According to rev-vdW-DF2//r2SCAN+rVV10, the reaction AsH2* + H* → AsH* + H2(g) (elimination from an adsorbed fragment; the group's H leaves with the other site's H) at neighbouring atoms of two dimers in one row (Si-AsH2 and Si-H) on otherwise H-passivated Si(001)-2×1 surface (cell cross-section 2.36 nm² parallel to the surface) (remark: not checked against measurements; a spin crossing wasn't calculated; its electronic state is in doubt; the path's product lies well above the lowest; the saddle may be that of another motion) has a reverse barrier (from the adsorbed products) of 0.01 eV.